amorphous InGaZnO4 (cooled at 270 K/ps), O atom (neighbours Zn at 2.01 Å (which has 4 O), Zn at 2.06 Å (4 O), In at 2.21 Å (5 O), In at 2.22 Å (5 O)), defect-free, quenched sample 8 | HSE06 ΔSCF on r2SCAN geometries (remark: not checked against measurements; a learned potential made the glass) | O 1s BE shift vs. mean O BE of the defect-free film: 0.30 eV
In-Zn-O in the amorphous phase (In:Zn at. ratio 5:1), O atom (of a hydroxyl; neighbours Zn at 2.06 Å (which has 4 O), In at 2.23 Å (6 O), In at 2.28 Å (5 O); H at 0.982 Å; 0.98 Å from the defect) at interstitial H (charge +1; as a hydroxyl; nearest metals In at 2.4 Å, Zn at 2.5 Å, In at 2.6 Å, Zn at 2.9 Å and In at 3.2 Å) | r2SCAN ΔSCF (remark: a learned potential made the glass; without the cell's charged background, about 0.2 eV higher per unit of positive charge) | O 1s BE shift vs. mean O BE of the defect-free film: 1.82 eV
amorphous In-Zn oxide (In:Zn = 1:1), O atom (neighbours In at 2.06 Å (which has 5 O), In at 2.14 Å (5 O), In at 2.19 Å (6 O); 3.16 Å from the defect) at an O vacancy (charge 0; the missing O was bonded to 3 In and 1 Zn; nearest metals In at 2.0 Å, In at 2.4 Å, Zn at 2.6 Å, In at 2.8 Å and Zn at 3.4 Å) | r2SCAN ΔSCF (remark: not checked against measurements; a learned potential made the glass) | O 1s BE shift vs. mean O BE of the defect-free film: -0.49 eV
In-Ga-O in the amorphous phase (In:Ga at. ratio 2:1), O atom (neighbours Ga at 1.92 Å (which has 4 O), Ga at 2.02 Å (4 O), In at 2.32 Å (6 O), In at 2.41 Å (7 O); 2.63 Å from the defect) at an O vacancy holding one H (charge +1; as H on metal; the missing O was bonded to 1 In and 2 Ga; nearest metals Ga at 2.1 Å, Ga at 2.5 Å, In at 3.1 Å, Ga at 3.2 Å and Ga at 3.6 Å) | HSE06 ΔSCF on r2SCAN geometries (remark: not checked against measurements; a learned potential made the glass; without the cell's charged background, about 0.2 eV higher per unit of positive charge) | O 1s BE shift vs. mean O BE of the defect-free film: 0.14 eV